Simulation summary

Calculations on the exit-channel complex of the gas-phase ReF6 + Zn(C2H5)2 → Re(C2H5)F5 + Zn(C2H5)F ligand exchange (2S+1 = 2) with ωB97M-V//ωB97X-D3(BJ) (remark: not checked against measurements; strong spin-orbit coupling is left out) yield a 298 K enthalpy referenced to the isolated reactants of -149.4 kJ/mol. With harmonic transition-state theory on RPBE//rev-vdW-DF2, we obtain for the reaction Mo(PhEt)2* → Mo(PhEt)* + PhEt* on Mo(321) precovered with 5.4 CO per nm² (1.67 nm² cell, PhEt: ethylbenzene) (remark: an adsorbate's ring lies on the surface, and has nearly left its metal; may be too fast, as any rise to the separated fragments isn't counted) a log10 of the rate constant of the forward reaction in s⁻¹ at 200 °C of 7.4, a log10 of the rate constant of the forward reaction in s⁻¹ at 300 °C of 8.4 and a log10 of the rate constant of the forward reaction in s⁻¹ at 400 °C of 9.0. Calculations on Re at the Si position (ReSi) in TiSi2 (Fddd) (chemical potentials bounded by the elemental phases or spontaneous vacancy formation, competing compounds not considered) with optB86b-vdW on r2SCAN geometries (remark: not checked against measurements) yield a heat of solution of bulk rhenium at the Ti-rich limit of 0.86 eV and a heat of solution of bulk rhenium at the Si-rich limit of 1.68 eV. With RPBE//rev-vdW-DF2, we obtain for the reaction Ni(CH2CHCH2)Cp(g) + 1/3 HCHO(g) → Ni(s) + 5/3 CpH(g) + 1/3 H2O(g) (remark: this method missed its lab check, putting depositions too far uphill) a ΔE_elec of reaction of -0.59 eV, a Gibbs free energy of reaction at 200 °C and 1 bar partial pressure of each gas of -1.02 eV, a Gibbs free energy of reaction at 300 °C and 1 bar partial pressure of each gas of -1.11 eV and a Gibbs free energy of reaction at 400 °C and 1 bar partial pressure of each gas of -1.20 eV. Calculations on interstitial Pt in alpha-AlF3 (R-3c) with DFT-r2SCAN (remark: this charge state isn't settled) yield a distance between Pt and its nearest neighbor F in the +2 charge state of 2.18 Å, a distance between Pt and its nearest neighbor F in the +1 charge state of 2.16 Å, a distance between Pt and its nearest neighbor F in the 0 charge state of 2.02 Å and a distance between Pt and its nearest neighbor Al in the -2 charge state of 2.27 Å. Calculations on a defect pair of Mg at the Si position and vanadium at the Si position in 4H-SiC (4H polytype, charge +1, spin 1, on the hexagonal site of Si and the quasi-cubic site of Si, about Cs symmetry, nucleus: Si with 4 C at 1.85 to 1.88 Å, 1.85 Å from the atom with the most spin, mean of 2 alike) with DFT-HSE06 yield a Voronoi spin population of the atom of 0.003 electrons, a l = 0 projected spin population in the atom's PAW sphere of -0.003 electrons, a p contribution to the site's PAW-sphere spin magnetisation of -0.004 electrons and an atomic d spin population ρ_d (PAW sphere) of 0.009 electrons. Calculations on Nb in place of one Ir atom in the top plane of the Ir(100) surface with rev-vdW-DF2 (remark: this method missed its lab check on pure metals; the real surface reconstructs, unlike this one) yield a reaction energy ΔE for host + Nb(s) → Nb-substituted host + Ir(s) of -1.66 eV and a solute segregation energy (zero at the corresponding site 3.8 Å deep, negative where this site is more stable) of 0.09 eV. With ωB97M-V/SMD//B3LYP-D4, we obtain for the cleavage of the Si–O bond by HF in water for the SiF3-OSiH3 cluster model of SiO2 (no explicit water beyond the model, etchant concentration 1 mol·L⁻¹, associative mechanism) (remark: this method missed its lab check; no saddle was found, so a constrained structure stands in for it) an electronic energy of the second transition state (Si–O bond breaking) with respect to the isolated reactants of -16.7 kJ/mol.